Fe5Li in P4/mmm; PET-OMat-S (machine-learned potential); elastic tensor component C11 257.4 GPa; elastic tensor component C12 24.41 GPa; elastic tensor component C13 51.18 GPa; elastic tensor component C33 167.0 GPa; elastic tensor component C44 39.09 GPa
AlPd2Zr in Fm-3m, at the lattice parameters of ZrPd2In; hybrid DFT (HSE06); average DOS within approximately ±0.2 eV of the Fermi level 0.570 states/eV per atom; average band velocity magnitude at E_F 4.938 10⁵ m/s
Al5CuPt4 in P4/m; DFT (r2SCAN); volume 14 A^3/atom
IrPd in R-3m; rSCAN; average DOS within approximately ±0.2 eV of the Fermi level 1.256 states/eV per atom; average band velocity magnitude at E_F 4.669 10⁵ m/s; directionally averaged bare plasma frequency 7.956 eV; ħω_p,ab 7.901 eV; ω_p ∥ c 8.065 eV; orientationally averaged ρλ figure of merit 4.693 10⁻¹⁶ Ω m²
NbS2Se3Sn3 in P3m1; r2SCAN+rVV10 (remark: without LO-TO splitting); top zone-centre optical mode 356 cm-1
Hg2SSe in Cmmm; PBEsol+D3; calculated band-gap energy 0.0 eV
MgTiRhGa in F-43m; GLLB-SC (remark: doubtful); directionally averaged hole effective mass (harmonic mean) 0.910 m0
Ag2GeTe3 in Imm2; DFT (r2SCAN); D_calc 5.918 g/cc; avg. NN distance r_NN 2.666 Å; lattice parameter a 4.462 Å; unit-cell parameter b 13.23 Å; c lattice constant 6.378 Å; ⟨d⟩ from the Ag site to its 4 NNs 2.770 Å